Calculated properties

We ran r²SCAN on an O vacancy near the interface of amorphous SiO2 on amorphous InGaZnO4 (model 2) (1.8 Å into the amorphous SiO2 from interface 1, total charge 0, reaction: Si-Si + H2 → Si-H + H-Si) (remark: one path at one site in one model; not checked against measurements) and found that its E_a,fwd is 1.56 eV, its back-reaction barrier, E_b,rev is 3.38 eV and its ΔE_rxn is -1.82 eV.